gaseous SiH2F2, name: difluorosilane by B2GP-PLYP-D3(BJ)//ωB97X-D3(BJ) (remark: not checked against measurements; the ion is at best metastable) => vertical electron detachment energy of the anion 1.50 eV
amorphous SiO2 with 4.1 OH per nm², reaction Ru(C6H6)(chd) → Ru(C6H6)* + chd (Ru(C6H6)(chd) = (benzene)(1,3-cyclohexadiene)ruthenium) at a full inhibitor layer of acetic acid (bound by AcOH + OH* → C2H3O2* + H2O; 3.4 per nm²), less one molecule per cell,, 1.45 nm² cell by HSE06-D3(BJ)//r2SCAN+rVV10 (remark: not checked against measurements; from a constrained structure, not a true saddle; one patch of a glass that a learned potential made; the constraint may raise the top; the slab has a lower form; the true top may be higher) => apparent activation energy relative to the separated reactants 2.48 eV, activation barrier from the adsorbed state 3.29 eV, transition-state energy difference between the inhibited and uninhibited surfaces (inhibited − uninhibited, each at its best site) 1.77 eV
gas-phase reaction SiH3(tBu) → SiH3 + tBu by PBE0-D3(BJ) => bond dissociation energy at 298 K (as an enthalpy) 308.5 kJ/mol, entropy change of the reaction at 298 K and 1 bar 189 J/(mol K)
wurtzite GaN with Zn on 6.25% of the cation sites and compensating vacancies on 2.08% of the N sites, stress-free, Ga45Zn3N47 SQS supercell, one configuration by HSE06 on r2SCAN+rVV10 geometries (remark: this method missed its lab check) => calculated bandgap (counting any defect levels) 1.86 eV